Computed values

Task: estimate the r²SCAN ΔSCF on HSE06 geometries result for a Si atom (bonded to 4 O at 1.62 to 1.64 Å; 5.4 Å from the defect's centre; 4.0 Å into the amorphous SiO2 from the interface) at interstitial H (charge +1; 4.7 Å into the amorphous SiO2 from the interface) in a stack of SiO2 on Si(001) under 1.5% biaxial tension (remark: atoms' shifts narrowly missed their lab check; one small model of the interface; the frozen core made Si's shifts 12% too large in test molecules; includes this model's interface dipole).
Answer: BE(Si 2p) − mean BE(Si 2p inside defect-free Si) 5.12 eV